{"formula": "non-crystalline HfO2 carrying 6.7 OH per nm² of surface", "case": "surface Hf atom (bonded to 6 O, and to Cl of the adsorbate; 1.3 Å below the adsorbate-free surface's top heavy atom) beside reacted SiH3Cl (split into SiH3 (on O) and Cl (on Hf)), coverage 0.84 per nm²", "xc": "PBEsol ΔSCF on r²SCAN+rVV10 geometries", "remark": "its lab check passed, but had no case like this; one small patch, and a learned potential made the glass; its calibration, in a metal, may not carry over; other products may be lower; less sure for a transition metal in a compound", "BE(Hf 4f7/2) relative to E_vac of the surface prior to adsorption (single-line experimental calibration) [eV]": 20.99}